{"compound": "barium lead gold arsenide BaPbAu2As2", "space_group": "P-3m1, No. 164", "method": "PET-OMat-S (machine-learned potential)", "lowest zone-center optical phonon frequency (negative if imaginary) [1/cm]": 37.07}
{"compound": "In6BSb7", "space_group": "R3, No. 146", "method": "r²SCAN", "lowest zone-center optical phonon frequency (negative if imaginary) [1/cm]": 47.07}
{"compound": "SnHBr3", "space_group": "P63, No. 173", "method": "rVV10", "lowest zone-center optical phonon frequency (negative if imaginary) [1/cm]": 35.38}
{"compound": "BaCu2GaS4", "space_group": "I-42m", "method": "SevenNet-0 (machine-learned potential)", "lowest zone-center optical phonon frequency (negative if imaginary) [1/cm]": 53.04}
{"compound": "SrCuSn", "space_group": "P63/mmc", "method": "PET-OMAD-S (machine-learned potential)", "lowest zone-center optical phonon frequency (negative if imaginary) [1/cm]": 53.81}
{"compound": "RbPuCO5", "space_group": "P63/mmc, No. 194", "method": "r²SCAN", "remark": "doubtful", "lowest zone-center optical phonon frequency (negative if imaginary) [1/cm]": 43.09}
{"compound": "strontium bismuth tantalum oxide Sr2BiTaO6", "space_group": "Fm-3m, No. 225", "method": "AM05", "lowest zone-center optical phonon frequency (negative if imaginary) [1/cm]": -203.9}
{"compound": "intermetallic Ta4W2Mo3", "space_group": "P-3m1, No. 164", "method": "PET-OMAD-S (machine-learned potential)", "lowest zone-center optical phonon frequency (negative if imaginary) [1/cm]": 88.35}
{"compound": "C6H22Br4N2Sn", "space_group": "P-1, No. 2", "system": "under 1 GPa", "method": "PET-MAD-S 1.6+D3(BJ) (machine-learned potential)", "lowest zone-center optical phonon frequency (negative if imaginary) [1/cm]": 42.93}
{"compound": "Mn5In2Al", "space_group": "I4/mmm", "method": "MACE-MPA-0 (machine-learned potential)", "remark": "doubtful: it relaxed to a cell whose proportions differ from the given one's by over 8%", "lowest zone-center optical phonon frequency (negative if imaginary) [1/cm]": 100.3}
{"compound": "ordered HgIn0.5Al0.5Cl2", "space_group": "Cm, No. 8", "method": "r²SCAN", "lowest zone-center optical phonon frequency (negative if imaginary) [1/cm]": 11.08}
{"compound": "Pt2PbSn", "space_group": "Fdd2", "method": "MACE-MPA-0 (machine-learned potential)", "lowest zone-center optical phonon frequency (negative if imaginary) [1/cm]": 39.69}
{"compound": "C26H10N4", "space_group": "P-1, No. 2", "system": "under 6 GPa", "method": "rVV10", "remark": "doubtful: the cell isn't fully relaxed", "lowest zone-center optical phonon frequency (negative if imaginary) [1/cm]": 56.31}
{"compound": "C2H6Br5SeTa", "space_group": "Cmc21, No. 36", "system": "under 4 GPa", "method": "rVV10", "lowest zone-center optical phonon frequency (negative if imaginary) [1/cm]": -37.19}
{"compound": "Mn4NiC2As", "space_group": "P-6m2", "method": "PET-OMat-S (machine-learned potential)", "lowest zone-center optical phonon frequency (negative if imaginary) [1/cm]": 45.43}
{"compound": "barium magnesium gold silicide BaMgAuSi2", "space_group": "I-4m2, No. 119", "method": "MACE-MPA-0 (machine-learned potential)", "lowest zone-center optical phonon frequency (negative if imaginary) [1/cm]": 56.59}
{"compound": "intermetallic FePd2Ni", "space_group": "I4/mmm, No. 139", "method": "EAM (force field)", "lowest zone-center optical phonon frequency (negative if imaginary) [1/cm]": 129.7}
{"compound": "titanium vanadium oxide TiVO4", "space_group": "Pmc21, No. 26", "method": "r²SCAN", "lowest zone-center optical phonon frequency (negative if imaginary) [1/cm]": 68.85}
{"compound": "copper gallium antimonide Cu6GaSb", "space_group": "Pmm2, No. 25", "method": "AM05", "lowest zone-center optical phonon frequency (negative if imaginary) [1/cm]": 91.10}
{"compound": "Sc4CSeS", "space_group": "Imma", "method": "PET-MAD-S 1.6 (machine-learned potential)", "lowest zone-center optical phonon frequency (negative if imaginary) [1/cm]": 117.8}
{"compound": "LuHBrI", "space_group": "P-3m1, No. 164", "method": "rev-vdW-DF2", "lowest zone-center optical phonon frequency (negative if imaginary) [1/cm]": 13.53}
{"compound": "magnesium cadmium zinc sulfide MgCdZnS3", "space_group": "P63mc, No. 186", "method": "MACE-MPA-0 (machine-learned potential)", "lowest zone-center optical phonon frequency (negative if imaginary) [1/cm]": 26.50}
{"compound": "Y2Co2CIn2", "space_group": "C2/m, No. 12", "method": "PET-OMat-S (machine-learned potential)", "lowest zone-center optical phonon frequency (negative if imaginary) [1/cm]": 72.46}
{"compound": "Sr2ZnGeN", "space_group": "P21/m, No. 11", "method": "PBEsol", "lowest zone-center optical phonon frequency (negative if imaginary) [1/cm]": 53.85}